Task: estimate the HSE06 on r2SCAN geometries result for 3C-SiC (F-43m) with Bi on 3.12% of the C sites (1.5×10²¹ cm⁻³) (periodic array of neutral dopants, at the undoped r2SCAN lattice, no spin-orbit coupling) (remark: not checked against measurements).
Answer: scattering potential of the dopant for conduction electrons (product of cell volume and r.m.s. matrix element, wave vector change 1.44 Å⁻¹, 0.00 eV from the band edge) 180 eV Å³